In₂AlP₂As (P3m1) by PBE -> wavenumber of the lowest-lying optical phonon at the Brillouin zone centre (negative if imaginary) 47.11 cm⁻¹
Sr₃YSi₈ (R32) by SevenNet-0 (machine-learned potential) -> wavenumber of the lowest-lying optical phonon at the Brillouin zone centre (negative if imaginary) 15.22 cm⁻¹
BST 50/50 (BaSrTi₂O₆) (Cm), +4.5% biaxial strain in the (001) plane, other dimensions held by PBEsol -> wavenumber of the lowest-lying optical phonon at the Brillouin zone centre (negative if imaginary) 64.51 cm⁻¹, orientationally averaged electronic relative permittivity ε_r,∞ 5.412, long-wavelength index of refraction (isotropic average) 2.326; vs experimental value: Ba0.5Sr0.5TiO3 (alloy, Pm-3m): electronic permittivity = 5.43 (298 K, square of refractive index, film deposited at 25% OMR, refractive index squared), refractive index = 2.45 (film, at 470 nm, 298 K)
Al₂PAs (P4̄m2) by GFN1-xTB (tight binding) -> wavenumber of the lowest-lying optical phonon at the Brillouin zone centre (negative if imaginary) 85.89 cm⁻¹
boron nitride (BN) (P6̄m2), +3% biaxial strain in the (0001) plane by rev-vdW-DF2 -> wavenumber of the lowest-lying optical phonon at the Brillouin zone centre (negative if imaginary) 58.89 cm⁻¹
Sb₃GaSe₄Te₂, atomically thin sheet, +1.5% biaxial strain in its plane by PBE -> wavenumber of the lowest-lying optical phonon at the Brillouin zone centre (negative if imaginary) 23.25 cm⁻¹
GeSb2Se4 (I-4m2) by PBE -> wavenumber of the lowest-lying optical phonon at the Brillouin zone centre (negative if imaginary) -136.3 cm⁻¹
SiSn (Pmma), -1.2% biaxial strain in the (100) plane by vdW-DF-C09 -> wavenumber of the lowest-lying optical phonon at the Brillouin zone centre (negative if imaginary) -46.87 cm⁻¹
InB₂N₃ (P6₃/mcm) by rev-vdW-DF2 -> wavenumber of the lowest-lying optical phonon at the Brillouin zone centre (negative if imaginary) -28.30 cm⁻¹
Na₂MgSn (P6₃/mmc), +1% uniaxial strain along [0001] by MACE-MPA-0+D3(BJ) (machine-learned potential) -> wavenumber of the lowest-lying optical phonon at the Brillouin zone centre (negative if imaginary) 53.50 cm⁻¹
TiSiC₂ (P3m1) by PBEsol -> wavenumber of the lowest-lying optical phonon at the Brillouin zone centre (negative if imaginary) 86.67 cm⁻¹
VNbN2 (P3m1) by MACE-MPA-0 (machine-learned potential) (remark: doubtful: it relaxed to a cell whose proportions differ from the given one's by over 8%) -> wavenumber of the lowest-lying optical phonon at the Brillouin zone centre (negative if imaginary) 107.7 cm⁻¹